Calculated properties

compound & symmetry & method & formation energy [eV per atom] \\
\hline
hexagonal LaBeSi & P6₃/mmc & r²SCAN & -0.6 \\